Calculated properties

SiMe3(NHSiMe3) adsorbed on bare W(110), associative (non-dissociative) adsorption at 0.88 nm⁻²
functional: r2SCAN+rVV10
remark: at best metastable, as a reacted form is lower in r2SCAN+rVV10
shortest bond from adsorbate C to surface W: 2.65 angstrom
shortest bond from adsorbate N to surface W: 2.56 angstrom
shortest bond from adsorbate H to surface W: 2.17 angstrom
largest Si-N bond length change upon adsorption: 0.070 angstrom
largest C-H bond length change upon adsorption: 0.026 angstrom
largest N-H bond length change upon adsorption: 0.017 angstrom